Computed values

- ordered In0.25Al0.75As [Pc]: r²SCAN energy relative to the ordered Pmm2 structure 1.036 meV per atom
- AlGaS2Te [Imm2]: GGA-PBEsol energy relative to the ordered Pmm2 structure 0.178 meV per atom
- ordered Cd0.5Hg0.5S0.5Se0.5 [I-4m2]: r²SCAN energy relative to the ordered Pmm2 structure -0.977 meV per atom
- In2GaBP4 [P1]: LDA (remark: doubtful: it includes the strain energy of another functional's geometry) energy relative to the ordered Pmm2 structure -11.91 meV per atom
- ordered Zn0.75Hg0.25Se [Pmm2], Pm atomic arrangement: PBEsol+D3(BJ) (remark: doubtful: it includes the strain energy of another functional's geometry) energy relative to the ordered Pmm2 structure 0.024 meV per atom
- AlGaSSe2 [Imm2]: SG4 energy relative to the ordered Pmm2 structure 0.477 meV per atom
- Cd4SSeTe2 [Fmm2]: PBEsol+D3 (remark: doubtful: it includes the strain energy of another functional's geometry) energy relative to the ordered Pmm2 structure -0.600 meV per atom
- Zn6SSe2Te3 [Amm2]: M06-SX (remark: doubtful: it includes the strain energy of another functional's geometry) energy relative to the ordered Pmm2 structure 0.626 meV per atom
- ordered InAs0.25Sb0.75 [Fmm2]: TM (remark: doubtful: it includes the strain energy of another functional's geometry) energy relative to the ordered Pmm2 structure -1.779 meV per atom